We ran r²SCAN on Ti3InO [Cmcm] (under 9 GPa) and found that its longest center-to-vertex distance in the O coordination polyhedron is 2.174 Å and its change in cell volume is -5.515 %.
When CuS2O7 [P-1] is calculated with r²SCAN, the longest center-to-vertex distance in the O coordination polyhedron is 1.639 Å.
We ran r²SCAN on Al2Ti2O7 [C2/c] (at 6 GPa) and found that its longest center-to-vertex distance in the O coordination polyhedron is 1.970 Å and its change in cell volume is -5.003 %.
When ordered Ta1.5Nb0.5O5 [P1] (uniaxially strained by +1.5% along [100]) is calculated with r²SCAN, the longest center-to-vertex distance in the O coordination polyhedron is 2.199 Å and the average transverse strain is -0.389 %.
We ran rVV10 on C6H15N3O7 [P21] (under 2 GPa) and found that its longest center-to-vertex distance in the O coordination polyhedron is 1.366 Å and its change in cell volume is -7.830 %.
When beta-lithium orthotantalate [C2/c] (under 5 GPa) is calculated with r²SCAN, the longest center-to-vertex distance in the O coordination polyhedron is 2.174 Å and the change in cell volume is -4.209 %.
We ran r²SCAN on Zn5CdB2P2O14 [P1] and found that its longest center-to-vertex distance in the O coordination polyhedron is 1.556 Å.
When CaZn2O3 [Immm] (under 20 GPa) is calculated with HSE06, the longest center-to-vertex distance in the O coordination polyhedron is 2.035 Å and the change in cell volume is -11.27 %.
We ran r²SCAN on PdO2F [C2221] (+3% (010) biaxial strain) and found that its longest center-to-vertex distance in the O coordination polyhedron is 1.310 Å and its strain component in the direction normal to (010) is -1.082 %.
We ran HSE06 on Pd3ZnO6 [Cmmm] (uniaxially strained by -1.5% along [010]) and found that its longest center-to-vertex distance in the O coordination polyhedron is 2.154 Å and its average transverse strain is 0.476 %.
When SnS2O8 [C2/m] (at 1 GPa) is calculated with r²SCAN+rVV10, the longest center-to-vertex distance in the O coordination polyhedron is 1.524 Å and the change in cell volume is -3.868 %.
When SrHfO3 [Cmcm] (-2% uniaxial strain along [100]) is calculated with HSE06, the longest center-to-vertex distance in the O coordination polyhedron is 2.069 Å and the average transverse strain is 0.395 %.
We ran r²SCAN+D3(BJ) on CH7F5N6O2S [P-1] (under 3 GPa) and found that its longest center-to-vertex distance in the O coordination polyhedron is 1.254 Å and its change in cell volume is -11.77 %.
We ran r²SCAN+rVV10 on C6H14F2N2O10Sn2 [P-1] (at 3 GPa) and found that its longest center-to-vertex distance in the O coordination polyhedron is 1.270 Å and its change in cell volume is -8.877 %.
When Ba4NiBiO8 [Cmmm] (uniaxially strained by +4.5% along [001]) is calculated with r²SCAN, the longest center-to-vertex distance in the O coordination polyhedron is 2.167 Å and the average transverse strain is -1.010 %.
We ran GGA-PBEsol on PdPtBi2O8 [P2/m] (+0.5% (100) biaxial strain) and found that its longest center-to-vertex distance in the O coordination polyhedron is 2.387 Å and its strain component in the direction normal to (100) is -0.712 %.
When Pb2Hf2ZrO8 [C2/m] (under 10 GPa) is calculated with r²SCAN, the longest center-to-vertex distance in the O coordination polyhedron is 2.344 Å and the change in cell volume is -8.900 %.
When Ba3GeO [Pnma] is calculated with r²SCAN, the longest center-to-vertex distance in the O coordination polyhedron is 2.752 Å.
We ran GGA-PBEsol on LiCrO2 [C2/m] (-1.5% biaxial strain in the (001) plane) and found that its longest center-to-vertex distance in the O coordination polyhedron is 2.098 Å and its strain component in the direction normal to (001) is 0.849 %.
We ran r²SCAN on brownmillerite barium indate (+1% (001) biaxial strain) and found that its longest center-to-vertex distance in the O coordination polyhedron is 2.348 Å and its strain component in the direction normal to (001) is -0.824 %.
We ran r²SCAN+rVV10 on C15Bi2O15W3 [P-1] (at 1 GPa) and found that its longest center-to-vertex distance in the O coordination polyhedron is 1.151 Å.
We ran r²SCAN on post-perovskite ferric oxide [Cmcm] (-2.4% (010) biaxial strain) and found that its longest center-to-vertex distance in the O coordination polyhedron is 2.014 Å and its strain component in the direction normal to (010) is 1.386 %.
We ran HSE06+D3 on niobium pentoxide [P-1] (under 16 GPa) and found that its longest center-to-vertex distance in the O coordination polyhedron is 2.181 Å and its change in cell volume is -22.83 %.
We ran r²SCAN on Sr2Cu2O5 [Pbam] and found that its longest center-to-vertex distance in the O coordination polyhedron is 2.084 Å.
When Al2NbVO8 [Pmma] (+2.4% biaxial strain in the (001) plane) is calculated with HSE06, the longest center-to-vertex distance in the O coordination polyhedron is 1.840 Å and the strain component in the direction normal to (001) is -4.063 %.
When CaGe2O5 [P-1] (-0.75% (001) biaxial strain) is calculated with HSE06, the longest center-to-vertex distance in the O coordination polyhedron is 1.951 Å and the strain component in the direction normal to (001) is 0.466 %.
We ran GGA-PBEsol on monoclinic Ba2BiTaO6 (uniaxially strained by +2% along [100]) and found that its longest center-to-vertex distance in the O coordination polyhedron is 2.003 Å and its average transverse strain is -0.577 %.
When C11H13ClN2O [P-1] (uniaxially strained by +1% along [100]) is calculated with HSE06+D3, the longest center-to-vertex distance in the O coordination polyhedron is 1.004 Å.
When Rb4O8ICl3 [Imm2] (+2% uniaxial strain along [010]) is calculated with r²SCAN, the longest center-to-vertex distance in the O coordination polyhedron is 1.869 Å and the average transverse strain is -0.423 %.
We ran HSE06+D3 on C4H4O2 [P21] (at 1.5 GPa) and found that its longest center-to-vertex distance in the O coordination polyhedron is 1.229 Å and its change in cell volume is -9.953 %.
We ran HSE06 on Ba2MnP2O8 [C2/m] (-0.8% biaxial strain in the (001) plane) and found that its longest center-to-vertex distance in the O coordination polyhedron is 1.550 Å and its strain component in the direction normal to (001) is 0.595 %.
We ran r²SCAN+D3(BJ) on CuSnO2 [C2/m] (-3% (010) biaxial strain) and found that its longest center-to-vertex distance in the O coordination polyhedron is 1.925 Å and its strain component in the direction normal to (010) is 0.727 %.